tetragonal MnLa2BaSe5 (I4/mcm) / DFT (r2SCAN) / ρ_calc: 5.73 g/cm³ / signed distance to the hull of all other phases (positive above): 1 meV atom⁻¹ / cohesive energy: 4.92 eV/atom
tetragonal GeBr2 (P4_2/mnm), (201) surface plane / DFT (r2SCAN) / surface energy: 0.04 J/m²
monoclinic SnCaLi2GeTe4 (Cm) / r2SCANh (remark: without LO-TO splitting) / highest-frequency Γ mode without LO–TO splitting: 322 1/cm
orthorhombic CuBa2F6 (Cmce) / r2SCAN+U+rVV10 (remark: without LO-TO splitting) / highest-frequency Γ mode without LO–TO splitting: 530 1/cm
3R-MoSe2 / Meep, on r2SCAN+rVV10 with the gap of HSE06 / wire-grid polarizer extinction ratio at 365 nm: 42.8 dB / WGP transmittance at 365 nm: 61 %
tetragonal GaBaLiP2 (I-4m2) / DFT (r2SCAN) / ρ_calc: 4.33 g/cm³ / signed distance to the hull of all other phases (positive above): -36 meV atom⁻¹ / cohesive energy: 3.61 eV/atom
orthorhombic Ga2MgSiAs4 (Pmn2_1), (110) surface plane / r2SCAN+rVV10 / surface energy: 0.71 J/m²
cubic Ta2Ti2LaLi3O12 (Pn-3) / hybrid DFT (HSE06) / atomic volume: 10.7 Å³/atom
orthorhombic Al5Zn4Ti3 (Pmmm), spin-orbit: if heavy / DFT (r2SCAN) / electrical resistivity due to phonon scattering at 300 K in the direction of highest conductivity (r²SCAN plus any spin-orbit coupling correction): 7.90 μΩ-cm / maximum-to-minimum directional resistivity ratio from r2SCAN with any spin-orbit coupling correction: 1.44 / electron-phonon resistivity at 77 K in the Ziman approximation: 0.78 μΩ-cm / (1/ρ)(dρ/dT) of the phonon-limited resistivity at 300 K in r2SCAN with any SOC correction: 0.404 % per K / Drude relaxation time at 300 K (r2SCAN, with any spin-orbit correction): 24.6 fs / unscreened plasma frequency (r2SCAN, spin-orbit corrected where applicable): 4.70 eV
orthorhombic Be2NOF5 (P2_12_12_1) / r2SCAN+rVV10 / ρ_calc: 2.10 g/cm³ / signed distance to the hull of all other phases (positive above): 2 meV atom⁻¹ / cohesive energy: 4.72 eV/atom
hexagonal HfN (P6_3/mmc), wavelength: 1000, thickness: 10 / DFT (r2SCAN) / reflectance difference between polarizations at 1000 nm: 20 points
orthorhombic Na2H (Ibam) / r2SCAN+rVV10, from the optical spectrum / ħω_p (Drude): 2.92 eV